DFT (r2SCAN) gives neutral N in an interstitial position in α-Fe (32 atoms/cell) a largest shift of a host atom of 0.336 Å.
PET-OMAD-S (machine-learned potential) gives the (100) surface of NbWO4 in I-4m2 (6.0 Å film) a surface energy of 1.43 J/m².
DFT-PBE predicts that the zinc blende SiC(110) surface (hydrogen-terminated film, 13.9 Å thick) has an ionization potential of 5.06 eV.
DFT-PBEsol gives Sr2OsH6 in #225 a mean electronic relative permittivity of 4.425, a long-wavelength refractive index (mean over directions) of 2.103 and a birefringence (extraordinary less ordinary index) of 0.000.
DFT-PBEsol predicts that a (110)-oriented film of InN (approximately 11 Å thick) has a lattice constant a of 3.528 Å, a lattice constant b of 4.989 Å, a mean distance to the nearest neighbour of 2.120 Å and a height between the outermost atoms of 8.930 Å.
PBEsol+D3 predicts that the (11-20) surface of CuPt-ordered In2AsSb in R3m (6.7 Å film) has an electron affinity of 4.43 eV.
AM05 gives the (100) surface of Fe4Ni in C2/m (5.7 Å film) a density of states within about 0.2 eV of the Fermi level of 1.093 states/eV per atom, a spin polarisation near the Fermi level of -64.16 % and a largest spin moment on one atom of 2.953 μB.
PBE+rVV10L predicts that the (100) surface of HfO2 in P42/nmc (3.5 Å film) has an electron affinity of 2.12 eV. Experimentally, HfO2 (phase not stated) has an electron affinity of 2.5 eV.
DFT-PBE gives HfIr3CoRh2As4 in #6 an energy of formation of -0.32 eV per atom.
PET-MAD-S 1.6 (machine-learned potential) predicts that the In(110) surface in #229 (thickness t = 10.8 Å) has a surface energy of 0.34 J/m². Experimentally, In (phase not stated) has a mean surface energy of 0.674 J/m² (high temperature, printed temperature unit doubtful).
DFT (LDA) predicts that a C-on-N substitution (site 1 of 2) in beta-Ge3N4 (sublattice concentration 1/24) has a net spin moment of the cell of 1 μB and a largest spin moment on one atom of 0.355 μB.
WC predicts that ZrTiO4 in Pmc21 has a volume of 18.0 Å³ per atom.
DFT (LDA) gives a 2D sheet of Bi2Te3 in #166 (2 monolayers) a cleavage energy of 0.30 J/m².
PET-OMat-S+D3(BJ) (machine-learned potential) gives the (010) surface of B5N2P3 in Imm2 (14.8 Å film) a surface energy of 2.26 J/m².
SevenNet-l3i5 (machine-learned potential) predicts that In2Hf2O7 in #12 (remark: doubtful: the cell is unstable against strain in DFT) has a bulk modulus of 107 GPa.
DFT-PBE predicts that ordered Hf0.25Zr0.75Si0.75Ge0.25 in #6 has a volume of 17.9 Å³ per atom.
DFT-PBE predicts that the PdPtSn8(100) surface in #21 (thickness t = 12.9 Å) has a work function of 4.18 eV.
DFT-PBEsol gives the PtPd2Bi3(11-20) surface in #167 (thickness t = 7.4 Å) (remark: doubtful) a density of states within about 0.2 eV of the Fermi level of 0.690 states/eV per atom.
PBE+D3(BJ) predicts that a 2D sheet of ordered Cd0.5Mg0.5Cl2 in #12 (1 layer thick) has a cleavage energy of 0.19 J/m².
DFT-PBEsol gives a Pt-on-Ni substitution in MoNiP in #189 (sublattice concentration 1/9) a lattice constant a of 5.826 Å, a lattice constant c of 3.753 Å, a mean distance from the doped site to its 12 nearest neighbours of 2.631 Å and a change in volume per atom of 2.054 %.
DFT-PBE gives the monoclinic ZrO2(010) surface (thickness t = 7.9 Å) an ionization potential of 3.73 eV.
DFT-PBEsol gives the NiSb2(010) surface in #58 (thickness t = 15.7 Å) a density of states within about 0.2 eV of the Fermi level of 0.491 states/eV per atom.
DFT-PBE predicts that a neutral As-on-In antisite (site 1 of 3) in In3GaPAs3 in Pmm2 (32-atom cell, from the pure elements) (remark: doubtful: it includes the strain energy of another functional's geometry) has a defect formation energy of 1.71 eV.
HSE06@PBE predicts that the Al2In2BP5(010) surface in #8 (thickness t = 7.7 Å) has a calculated smallest direct gap of 2.058 eV.